formula, case, theory, remark, result
free-standing (100) film of 5 cation layers cut from body-centred tetragonal (P42/mnm) AlN, "Miller indices referred to a 5.3 × 5.3 × 3.1 Å cell, clean surface", r²SCAN+rVV10, this method missed its lab check, "bulk-referenced out-of-plane strain between cation planes 1 and 2 (labeled from the surface, two-face average) -5.3 %; bulk-referenced out-of-plane strain between cation planes 2 and 3 (labeled from the surface, two-face average) -1.3 %"
freestanding (011)-oriented monoclinic Hf0.5Zr0.5O2 (P21/c) thin film with a thickness of 4 cation layers, "bare, with alternating planes of hafnium and zirconium", r²SCAN+rVV10, this method missed its lab check, "bulk-referenced out-of-plane strain between cation planes 1 and 2 (labeled from the surface, two-face average) -21.6 %; bulk-referenced out-of-plane strain between cation planes 2 and 3 (labeled from the surface, two-face average) 12.5 %"
6-cation-layer rutile (P42/mnm) SnO2(100) slab in vacuum, "biaxially strained by -2%, no adsorbates", r²SCAN+rVV10, this method missed its lab check, "bulk-referenced out-of-plane strain between cation planes 1 and 2 (labeled from the surface, two-face average) 0.7 %; bulk-referenced out-of-plane strain between cation planes 2 and 3 (labeled from the surface, two-face average) 0.2 %; bulk-referenced out-of-plane strain between cation planes 3 and 4 (labeled from the surface, two-face average) 0.2 %"
"freestanding (001)-oriented ZrO2 thin film 6 cation layers thick, cut from the ferroelectric orthorhombic Pca2_1 phase", "c as polar axis, F⁻ bound to the positive polar surface and F on O sites of the negative one, areal density 1 per 27 Å² each", r²SCAN+rVV10, not checked against measurements, interlayer relaxation between cation layers 1 and 2 relative to the bulk (numbered from the positive polar surface) -5.3 %; interlayer relaxation between cation layers 2 and 3 relative to the bulk (numbered from the positive polar surface) -0.8 %; interlayer relaxation between cation layers 3 and 4 relative to the bulk (numbered from the positive polar surface) -0.7 %; interlayer relaxation between cation layers 4 and 5 relative to the bulk (numbered from the positive polar surface) 0.4 %; interlayer relaxation between cation layers 5 and 6 relative to the bulk (numbered from the positive polar surface) -1.0 %
substrate-free alpha-Ga2O3 film (R-3c corundum) with (01-12) orientation and 10 layers of cations, "Miller indices referred to a 5.0 × 5.0 × 13.4 Å cell, clean surface", r²SCAN+rVV10, this method missed its lab check, "bulk-referenced out-of-plane strain between cation planes 1 and 2 (labeled from the surface, two-face average) -10.1 %; bulk-referenced out-of-plane strain between cation planes 2 and 3 (labeled from the surface, two-face average) 3.1 %; bulk-referenced out-of-plane strain between cation planes 3 and 4 (labeled from the surface, two-face average) -1.3 %; bulk-referenced out-of-plane strain between cation planes 4 and 5 (labeled from the surface, two-face average) 0.0 %; bulk-referenced out-of-plane strain between cation planes 5 and 6 (labeled from the surface, two-face average) -0.2 %"
"substrate-free brookite-type TiO2 film ((001) orientation, 7 cation layers)", "Miller indices referred to a 9.2 × 5.4 × 5.1 Å cell, clean surface", r²SCAN+rVV10, this method missed its lab check, "bulk-referenced out-of-plane strain between cation planes 1 and 2 (labeled from the surface, two-face average) 9.2 %; bulk-referenced out-of-plane strain between cation planes 2 and 3 (labeled from the surface, two-face average) -0.2 %; bulk-referenced out-of-plane strain between cation planes 3 and 4 (labeled from the surface, two-face average) -0.2 %"
"freestanding (011)-oriented HfO2 thin film 8 cation layers thick, cut from the ferroelectric orthorhombic Pca2_1 phase", "c as polar axis, F⁻ bound to the positive polar surface and F on O sites of the negative one, areal density 2 per 37 Å² each", r²SCAN+rVV10, not checked against measurements; it may have no barrier to the lower form; only metastable, interlayer relaxation between cation layers 1 and 2 relative to the bulk (numbered from the positive polar surface) -15.5 %; interlayer relaxation between cation layers 2 and 3 relative to the bulk (numbered from the positive polar surface) 3.7 %; interlayer relaxation between cation layers 3 and 4 relative to the bulk (numbered from the positive polar surface) -5.1 %; interlayer relaxation between cation layers 4 and 5 relative to the bulk (numbered from the positive polar surface) -3.7 %; interlayer relaxation between cation layers 5 and 6 relative to the bulk (numbered from the positive polar surface) -3.9 %; interlayer relaxation between cation layers 6 and 7 relative to the bulk (numbered from the positive polar surface) 1.6 %
a free-standing (0001) film of 7 cation layers cut from wurtzite (P63mc) ZnO, bare, r²SCAN+rVV10, this method missed its lab check, interlayer relaxation between cation layers 1 and 2 relative to the bulk (numbered from the positive polar surface) -3.8 %; interlayer relaxation between cation layers 2 and 3 relative to the bulk (numbered from the positive polar surface) -2.1 %; interlayer relaxation between cation layers 3 and 4 relative to the bulk (numbered from the positive polar surface) -2.1 %; interlayer relaxation between cation layers 4 and 5 relative to the bulk (numbered from the positive polar surface) -2.1 %; interlayer relaxation between cation layers 5 and 6 relative to the bulk (numbered from the positive polar surface) -2.0 %; interlayer relaxation between cation layers 6 and 7 relative to the bulk (numbered from the positive polar surface) -1.4 %